First-principles data

At the rev-vdW-DF2//r²SCAN+rVV10 level, the reaction Mo(MeCp)(CO)2(NO) → Mo(MeCp)(CO)2* + NO* (Mo(MeCp)(CO)2(NO) = dicarbonyl(methylcyclopentadienyl)(nitrosyl)molybdenum) on clean Mo(110) surface (cell footprint 1.12 nm²) (remark: not checked against measurements) shows an energy change from isolated reactants to adsorbed products, surface annealed of -4.78 eV. At the RPBE//rev-vdW-DF2 level, HCHO* → HCO* + H* on Ru(10$\bar{1}$1) (remark: not checked against measurements) shows a reaction energy E$_{rxn}$, non-interacting separate adsorbates of -0.48 eV.